First-principles data

[DFT (r2SCAN)] C3In2Ta2Zr2 (No. 164): average volume per atom = 15.5 Å^3/atom
[DFT (r2SCAN)] Al13Ga8Li8Mg2N31SiSr8 (No. 1): average volume per atom = 12.0 Å^3/atom
[HSEsol] Ag15Ba16HPSb15 (No. 38): average volume per atom = 30.3 Å^3/atom
[DFT (r2SCAN)] GaMg2Rh (No. 225): average volume per atom = 15.9 Å^3/atom